1. aqueous cleavage of the Zn-O bond of Zn(OH)(H2O)2-OGa(OH)2(H2O) (a cluster model of an oxide of In, Ga, Zn or Sn, such as IGZO or ITO) by oxalic acid, 3 additional explicit water molecules, 1 M etchant, pathway in which the metal first binds the incoming group: r2SCAN-D4/SMD//B3LYP-D4 (remark: this method missed its lab check; includes the metal's uptake of water; the metal may hold too few waters; forms with a further bridge, which can be much lower, were left out) Gibbs energy change ΔG for forming the prereaction complex from the separated reactants at 25 °C -52.2 kJ mol⁻¹, Gibbs free energy of the first transition state (Zn-O bond formation) relative to the separated reactants at 25 °C -42.6 kJ mol⁻¹, G(first intermediate) − G(separated reactants) at 25 °C (intermediate with the bond intact and a new non-water group on the metal) -68.0 kJ mol⁻¹, Gibbs energy at 25 °C of the second transition state, where the zinc–oxygen bond forms, referenced to infinitely separated reactants -48.5 kJ mol⁻¹, ΔG of the second intermediate vs. separated reactants (bond intact, new ligand other than H2O on the metal, 25 °C) -69.2 kJ mol⁻¹, G(INT3) − G(separated reactants) at 25 °C with the bond intact and a new non-water group bound to the metal -76.4 kJ mol⁻¹
2. the aqueous cleavage of the Ti-O bond of Ti(OH)3-OTi(OH)3 (a cluster model of TiO2) by F⁻, 3 further explicit waters, etchant at 1 mol/L, a path on which the metal first binds the new group: ωB97M-V/C-PCM//B3LYP-D4 (remark: this method missed its lab check; includes the metal's uptake of water; the metal may hold too few waters; forms with a further bridge, which can be much lower, were left out) Gibbs energy change ΔG for forming the prereaction complex from the separated reactants at 25 °C -0.2 kJ mol⁻¹, Gibbs free energy of the first transition state (Ti-F bond formation) relative to the separated reactants at 25 °C 8.0 kJ mol⁻¹, relative free energy of the pre-cleavage intermediate carrying a new non-aqua ligand on the metal (25 °C, sum of isolated reactants set to zero) -30.0 kJ mol⁻¹, Gibbs free energy of TS2 (Ti–O bond cleavage) relative to the separated reactants at 25 °C 16.5 kJ mol⁻¹, ΔG of the product complex vs. separated reactants (25 °C) 9.4 kJ mol⁻¹